Calculated properties

formula & space group & system & method & remark & result \\
\hline
GdRuO4 & C2/c & temp. 300 K & r²SCAN & - & median mean free path of heat-carrying phonons 45 nm; thermal-conductivity-weighted median phonon group velocity 2.9 km/s; τ_median of heat-conducting phonons 15 ps \\
SrAl2O4 & P6122 & - & r²SCAN & has imaginary modes; without LO-TO splitting & top zone-centre optical mode 937 cm⁻¹ \\
Dy3CuGeS7 & P63 & - & r²SCAN & signs depend on the cell's orientation & SHG coefficient d31 -3.82 pm/V; SHG coefficient d33 -3.10 pm/V \\
Zr3TiS8 & R-3m & - & r²SCAN+rVV10 and r²SCAN & - & centre of the most intense infrared absorption band 140 cm⁻¹; band strength A of the most intense IR absorption 6440 km/mol; total integrated IR intensity 11862 km/mol; ω_LO,max 359 cm⁻¹ \\
CrGe & P213 & temp. 600 K & r²SCAN & - & cubic-to-harmonic force ratio in percent at classical thermal displacements 29; four-phonon percentage of the total scattering rate of heat-carrying phonons 12; off-diagonal contribution to lattice thermal conductivity in percent 12 \\
InAsSe3 & C2/m & - & HSE06 with spin–orbit coupling & - & σ/τ (undoped, 600 K) 0.0031 ×10¹⁸ per Ω m s; σ/τ (undoped, 900 K) 0.080 ×10¹⁸ per Ω m s \\
LiFeAs & P4/nmm & - & r²SCAN & - & 298 K rms displacement ⟨u_c²⟩^(1/2) of lithium atoms 0.122 Å; rms thermal displacement of Li atoms normal to the c axis at 298 K 0.150 Å; 298 K rms displacement ⟨u_c²⟩^(1/2) of iron atoms 0.091 Å; rms thermal displacement of Fe atoms normal to the c axis at 298 K 0.083 Å; 298 K rms displacement ⟨u_c²⟩^(1/2) of arsenic atoms 0.088 Å; rms thermal displacement of As atoms normal to the c axis at 298 K 0.086 Å \\
marcasite-type RuP2 & Pnnm & holes & HSE06 with spin–orbit coupling & - & Seebeck coefficient S at T = 600 K and doping concentration 1e+18 cm⁻³ 604 μV K⁻¹; Seebeck coefficient S at T = 600 K and doping concentration 1e+19 cm⁻³ 406 μV K⁻¹; Seebeck coefficient S at T = 600 K and doping concentration 1e+20 cm⁻³ 218 μV K⁻¹; Seebeck coefficient S at T = 600 K and doping concentration 1e+21 cm⁻³ 92 μV K⁻¹ \\